Computed values

InH2F (P4/mmm) by rSCAN => density of states within about 0.2 eV of the Fermi energy 0.059 states/eV per atom
orthorhombic TaRh2CuAl8 (Cmmm, No. 65) by r2SCAN meta-GGA (remark: doubtful: it includes the strain energy of another functional's geometry) => formation energy per atom -0.32 eV per atom